Task: estimate the GGA-PBEsol result for monoclinic Mg3Cd3SeSTe4 in #8 ((1,1) superlattice).
Answer: formation energy -0.71 eV per atom

Task: estimate the r²SCAN result for CoNiInSb in Pmn21.
Answer: formation energy -0.04 eV per atom